With DFT-r2SCAN, we obtain for a (201)-oriented surface of L10 PtNi a surface energy of 2.01 J/m².